Simulation summary

r2SCAN+rVV10 gives the reaction SiH4(g) → SiH3* + H* (dissociative adsorption) at the two atoms of one dimer (bare Si and bare Si) on clean dimer-reconstructed Si(001)-2×1, four dimers per supercell (1.18 nm² cell) a Si-Si distance at the transition state (a bond that the reaction forms) of 2.80 Å, a H-Si distance at the transition state (a bond that the reaction forms) of 1.61 Å, a Si-H distance at the transition state (a bond that the reaction breaks) of 1.71 Å and a lower bound on the transition state's imaginary frequency of 168 cm-1.